First-principles data

## Ca3CuN2O [#123]
r2SCAN+rVV10 results
volume: 14.7 Å³/atom

## Fe4Mn [#166], Zn replacing Mn (Zn(Mn)), 1 out of 7
DFT-HSE06 results
density of states within about 0.4 eV of the Fermi level: 0.389 states/eV per atom
spin polarisation near the Fermi level: -55.35 %
net spin moment of the cell: 97.13 μB
largest spin moment on one atom: 3.550 μB

## GeMn5, (100)-oriented slab, about 7 Å thick, with copper in place of the outermost manganese
DFT-r2SCAN results
density of states within about 0.2 eV of the Fermi level: 0.718 states/eV per atom
spin polarisation near the Fermi level: -14.40 %
largest spin moment on one atom: 3.961 μB

## NbTi5 [#38], (010) slab, 9.8 Å thick
r2SCAN+D3(BJ)-ATM results
work function: 3.34 eV

## NiP2Zr2 [#194], (11-20) slab, 7.5 Å thick
DFT-PBEsol results
surface energy: 2.25 J/m2

## Mo4S5Se2Te, neutral Se vacancy (V(Se)) (site 2 of 2) in a sheet, supercell of 36 atoms
r2SCAN+rVV10 results
remark: doubtful
electron affinity: 4.40 eV

## FeGa6Y2, (111)-oriented slab, thickness ≈ 15 Å, indices referred to the ordered cell, Al substituted for the outermost Ga
DFT-PBEsol results
net moment: 0.21 μB/atom

## Co3Ge3PdSi [#8], (010) slab, 3.6 Å thick
DFT-HSE06 results
density of states within about 0.2 eV of the Fermi level: 0.203 states/eV per atom

## Ca2IrNb4Pt3 [#38]
DFT-PBEsol results
calculated band gap: 0.00 eV

## IrLaRhSb2 [#129], (100) slab, 4.6 Å thick
DFT-PBEsol results
surface energy: 0.84 J/m2

## Pt2NiZn [P4/mmm]
DFT-r2SCAN results
density of states within about 0.4 eV of the Fermi level: 0.879 states/eV per atom

## rock-salt ZrC [Fm-3m], S substituting for C, 1 in 16
DFT-PBEsol results
density of states within about 0.4 eV of the Fermi level: 0.201 states/eV per atom

## Ge2Hf3 [#127], Na replacing Hf (Na(Hf)) (4-fold site), 1 out of 18
DFT-PBEsol results
substitution energy: 2.31 eV

## Ni2Ti3 [#123]
DFT-r2SCAN results
volume: 14.1 Å³/atom

## Y2InN [Cmcm], (001) surface, 7.2 Å film
DFT-HSE06 results
remark: doubtful: it includes the strain energy of another functional's geometry
surface energy: 0.98 J/m2

## KMgSbBr2Cl4 [C2]
DFT-r2SCAN results
remark: doubtful
hole mass (harmonic mean over directions): 2.836 m_e

## Ni3Pt [#194], Li replacing Ni (Li(Ni)), 1 out of 18
HSE12s results
remark: doubtful: the cells may be in different spin or electronic states, so their differences needn't come from the stated change
density of states within about 0.4 eV of the Fermi level: 0.248 states/eV per atom
spin polarisation near the Fermi level: -34.22 %
net spin moment of the cell: 20.75 μB
largest spin moment on one atom: 1.428 μB

## AlPdRhZn [#99], (110) slab, 8.5 Å thick
DFT-HSE06 results
remark: doubtful: it includes the strain energy of another functional's geometry
surface energy: 1.64 J/m2

## Cl6GeScTl, (11-20)-oriented slab, thickness ≈ 10 Å, indices referred to the ordered cell, I substituted for the outermost Cl
DFT-PBEsol results
electron affinity: 3.72 eV

## RuTa5, (010)-oriented slab, ~14 Å slab cut parallel to {110} of the cubic parent structure, with Nb occupying the outermost Ta sites
DFT-PBEsol results
calculated band gap: 0.00 eV

## IrMo3PtRu [#38]
DFT-r2SCAN results
density of states within about 0.4 eV of the Fermi level: 0.792 states/eV per atom

## C8CoCuN12 [#65]
r2SCAN+rVV10 results
remark: not the ground state
volume: 14.4 Å³/atom

## BGaNP, two-dimensional structure
DFT-PBEsol results
lattice constant a: 3.234 Å
lattice constant b: 5.633 Å
height between the outermost atoms: 3.257 Å

## AuCu2InS4 [#121]
r2SCAN+SOC results
remark: doubtful: the average over energy may be far from the value at the Fermi level itself, and can even change the other way
density of states within about 0.4 eV of the Fermi level: 0.571 states/eV per atom

## CaCu2GeS4 [I-42m], Cl substituting for S, 1 in 16
r2SCAN+D3(BJ)-ATM results
net spin moment of the cell: 1 μB
largest spin moment on one atom: 0.176 μB

## IrRhSnZn [#216], (110) slab, 6.6 Å thick
DFT-PBEsol results
surface energy: 1.44 J/m2

## Sn8Bi2As3P [Pm]
MACE-MPA-0 (machine-learned potential) results
transverse speed of sound in a polycrystal: 1.498 km/s
elastic Debye temperature: 166.3 K

## Cd5Hg2InS12Zn4 [#156], middle pair
DFT-r2SCAN results
lattice constant a: 8.076 Å
lattice constant c: 20.20 Å
shortest distance between the two In atoms: 5.884 Å

## C4HfNb3 [#65]
DFT-r2SCAN results
density of states within about 0.4 eV of the Fermi level: 0.322 states/eV per atom

## GaPdRuZr [#119], (100) slab, 4.2 Å thick
DFT-r2SCAN results
mean distance to the nearest neighbour: 2.589 Å
distance between the film's outermost nuclei: 2.554 Å
shortest distance between two atoms: 2.586 Å

## AlAs5BGa3 [#44], (100) slab, 3.8 Å thick
DFT-r2SCAN results
calculated smallest direct gap: 1.453 eV

## Ta3W4Mo [P4/mmm]
DFT-r2SCAN results
volume: 16.5 Å³/atom